First-principles data

r2SCAN-D4//ωB97X-D3(BJ) gives the gas-phase dissociative ionization e⁻ + Hf(NMe2)4 → Hf(NMe2)3 + NMe2⁺ + 2 e⁻ (remark: not checked against measurements; a ground state's spin is unsure; the ion is taken intact, though it has a lower isomer) an Eth (thermochemical, 0 K) of 12.45 eV.
PBE0-D3(BJ)//ωB97X-D3(BJ) gives the gas-phase dissociative electron attachment e⁻ + InH2(AsH3) → InH2⁻ + AsH3 (remark: not checked against measurements) an Eth (thermochemical, 0 K) of -1.02 eV.
ωB97M-V//ωB97X-D3(BJ) gives the reaction NbF5(CO)(g) + e⁻ → NbF4(CO)(g) + F⁻(g) (remark: not checked against measurements) an Eth (thermochemical, 0 K) of 1.85 eV.
B2GP-PLYP-D3(BJ)//ωB97X-D3(BJ) gives gas-phase CH2⁺ formation via e⁻ + C2H3Cl → CHCl + CH2⁺ + 2e⁻ (parent molecule: chloroethylene) (remark: this method's mean absolute error is over its lab check's limit; a ground state's spin is unsure) an Eth (thermochemical, 0 K) of 17.31 eV.
CCSD(T)//ωB97X-D3(BJ) gives gas-phase dissociative attachment (e + IrO2(OH) → OH⁻ + IrO2) (remark: not checked against measurements; some of this molecule's thresholds have a large triples correction) an Eth (thermochemical, 0 K) of 1.79 eV.
B2GP-PLYP-D3(BJ)//ωB97X-D3(BJ) gives the gas-phase electron-impact dissociative ionization e + Ru(C4H6)(CO)2 → Ru(C4H6)(CO)⁺ + CO + 2e (ligand: butadiene) (remark: not checked against measurements) an Eth (thermochemical, 0 K) of 9.27 eV.
PBE0-D3(BJ)//ωB97X-D3(BJ) gives the gas-phase dipolar dissociation ZnCl(NSi2H6) + e⁻ → ZnCl⁻ + NSi2H6⁺ (rearranged) + e⁻ (remark: not checked against measurements) an Eth (thermochemical, 0 K) of 7.51 eV.
ωB97M-V//ωB97X-D3(BJ) predicts that the gas-phase dissociative ionization e⁻ + Ge(O)Me → GeO⁺ + CH3 + 2 e⁻ (remark: not checked against measurements) has an Eth (thermochemical, 0 K) of 11.21 eV.
PBE0-D3(BJ)//ωB97X-D3(BJ) gives the gas-phase electron-impact dissociative ionization SO2H2 + e⁻ → H⁺ + HSO2 + 2e⁻ (remark: not checked against measurements) an Eth (thermochemical, 0 K) of 16.47 eV.
B2GP-PLYP-D3(BJ)//ωB97X-D3(BJ) gives the gas-phase dissociative electron attachment e⁻ + LaCl2I → LaCl2 + I⁻ (remark: not checked against measurements) an Eth (thermochemical, 0 K) of 1.00 eV.
CCSD(T)//ωB97X-D3(BJ) gives the reaction CHF2Br(g) + e⁻ → CHF2(g) + Br⁻(g) (remark: not checked against measurements) an Eth (thermochemical, 0 K) of -0.33 eV.
CCSD(T)//ωB97X-D3(BJ) predicts that the gas-phase dissociative ionization e⁻ + NHCl → NH⁺ + Cl + 2 e⁻ (remark: not checked against measurements; a ground state's spin is unsure; spin-contaminated) has an Eth (thermochemical, 0 K) of 16.06 eV.
PBE0-D3(BJ)//ωB97X-D3(BJ) predicts that the gas-phase ion-pair formation e⁻ + ZnMe(NHtBu) → ZnMe⁻ + NHtBu⁺ (rearranged) + e⁻ (remark: not checked against measurements) has an Eth (thermochemical, 0 K) of 7.40 eV.
CCSD(T)//ωB97X-D3(BJ) predicts that the reaction ReCl3(g) + e⁻ → ReCl2(g) + Cl⁻(g) (remark: not checked against measurements) has an Eth (thermochemical, 0 K) of -0.38 eV.
B2GP-PLYP-D3(BJ)//ωB97X-D3(BJ) gives the gas-phase dissociative ionization e⁻ + BH3(OMe2) → BH2(OMe2) + H⁺ + 2 e⁻ (remark: not checked against measurements) an Eth (thermochemical, 0 K) of 17.85 eV.
PBE0-D3(BJ)//ωB97X-D3(BJ) predicts that the gas-phase dissociative ionization e⁻ + Hmmp → CH3OCH2C(CH3)OH + CH3⁺ + 2 e⁻ (parent molecule: 1-methoxy-2-methyl-2-propanol) has an Eth (thermochemical, 0 K) of 13.42 eV.
ωB97M-V//ωB97X-D3(BJ) gives the dissociative attachment of a free electron to LaHCl2 (gas phase, products LaCl2⁻ and H) (remark: not checked against measurements) an Eth (thermochemical, 0 K) of 1.72 eV.
CCSD(T)//ωB97X-D3(BJ) gives the gas-phase electron-impact dissociative ionization e + PCl2(NCO) → PCl2⁺ + NCO + 2e (remark: not checked against measurements) an Eth (thermochemical, 0 K) of 12.16 eV.
B2GP-PLYP-D3(BJ)//ωB97X-D3(BJ) gives the gas-phase dissociative ionization e⁻ + AlH3(py) → AlH2(py)⁺ + H + 2 e⁻ (py: pyridine) (remark: not checked against measurements) an Eth (thermochemical, 0 K) of 8.49 eV.
ωB97M-V//ωB97X-D3(BJ) gives the gas-phase dissociative ionization e⁻ + Ru(CO)3(thf) → Ru(CO)2(thf)⁺ + CO + 2 e⁻ (thf: tetrahydrofuran) (remark: not checked against measurements; far from the other functionals) an Eth (thermochemical, 0 K) of 7.70 eV.
PBE0-D3(BJ)//ωB97X-D3(BJ) predicts that the dissociative attachment of a free electron to HfHCl2 (gas phase, products HfCl2⁻ and H) (remark: not checked against measurements) has an Eth (thermochemical, 0 K) of 1.73 eV.
B2GP-PLYP-D3(BJ)//ωB97X-D3(BJ) predicts that the gas-phase dissociative electron attachment e⁻ + Ru(allyl)2(CO) → Ru(allyl)(CO) + allyl⁻ (remark: not checked against measurements) has an Eth (thermochemical, 0 K) of 2.65 eV.
ωB97M-V//ωB97X-D3(BJ) predicts that the gas-phase dissociative electron attachment e⁻ + GeF(dmamp) → GeF + dmamp⁻ (dmamp: 1-dimethylamino-2-methyl-2-propoxo) (remark: not checked against measurements) has an Eth (thermochemical, 0 K) of 2.80 eV.
CCSD(T)//ωB97X-D3(BJ) predicts that gas-phase dissociative attachment (e + InF2(OH) → OH⁻ + InF2) (remark: not checked against measurements) has an Eth (thermochemical, 0 K) of 1.72 eV.